First-principles data

| compound | space group | method | result |
|---|---|---|---|
| TaSb4 | C2/c | PET-OMat-S (machine-learned potential) | polycrystalline shear modulus in the Voigt-Reuss-Hill approximation 23.68 GPa; Hill-averaged Young's modulus 62.13 GPa; Poisson's ratio νH in the Hill approximation 0.312; polycrystalline longitudinal sound velocity 3.357 km/s; transverse elastic wave velocity in the polycrystal 1.756 km/s; θD from the mean sound velocity 190.6 K |
| LiZrIrGe | F-43m | PET-OMat-S (machine-learned potential) | polycrystalline shear modulus in the Voigt-Reuss-Hill approximation 67.80 GPa; Hill-averaged Young's modulus 176.3 GPa; elastic modulus C11 202.4 GPa; elastic modulus C12 119.5 GPa; elastic modulus C44 94.34 GPa; Poisson's ratio νH in the Hill approximation 0.300 |
| MgYCu2 | Fm-3m | PET-MAD-S 1.6 (machine-learned potential) | polycrystalline shear modulus in the Voigt-Reuss-Hill approximation 27.45 GPa; Hill-averaged Young's modulus 72.18 GPa; elastic modulus C11 94.85 GPa; elastic modulus C12 49.99 GPa; elastic modulus C44 31.41 GPa; Poisson's ratio νH in the Hill approximation 0.315 |
| Rh4SiP | R-3m | PET-OMat-S (machine-learned potential) | polycrystalline shear modulus in the Voigt-Reuss-Hill approximation 68.94 GPa; Hill-averaged Young's modulus 187.1 GPa; elastic modulus C11 306.2 GPa; elastic modulus C12 154.9 GPa; elastic modulus C13 193.5 GPa; elastic modulus C33 269.2 GPa |
| Sr2Ca2Ru4Si3Ge | I4mm | PET-OMAD-S (machine-learned potential) | polycrystalline shear modulus in the Voigt-Reuss-Hill approximation 38.18 GPa; Hill-averaged Young's modulus 92.81 GPa; ω_max(Γ) of the simulation cell 377.2 cm-1; energy of mixing ΔE_mix (reference states: SrCaRu2Ge2 and SrCaRu2Si2, both in space group P4mm) -4.256 meV/atom; Poisson's ratio νH in the Hill approximation 0.215; polycrystalline longitudinal sound velocity 4.404 km/s |
| CsRbK2ZnAs2 | R3m | MACE-MPA-0 (machine-learned potential) | polycrystalline shear modulus in the Voigt-Reuss-Hill approximation 5.90 GPa; Hill-averaged Young's modulus 15.30 GPa; elastic modulus C11 23.42 GPa; elastic modulus C12 6.74 GPa; elastic modulus C13 7.42 GPa; elastic modulus C33 22.31 GPa |
| Pd5Sn | R32 | MACE-MPA-0 (machine-learned potential) | polycrystalline shear modulus in the Voigt-Reuss-Hill approximation 36.96 GPa; Hill-averaged Young's modulus 102.4 GPa; elastic modulus C11 204.4 GPa; elastic modulus C12 139.0 GPa; elastic modulus C13 101.4 GPa; elastic modulus C33 237.4 GPa |
| ScCo2In | Fm-3m | SevenNet-l3i5 (machine-learned potential) | polycrystalline shear modulus in the Voigt-Reuss-Hill approximation 22.72 GPa; Hill-averaged Young's modulus 64.56 GPa; elastic modulus C11 155.0 GPa; elastic modulus C12 126.3 GPa; elastic modulus C44 30.92 GPa; Poisson's ratio νH in the Hill approximation 0.421 |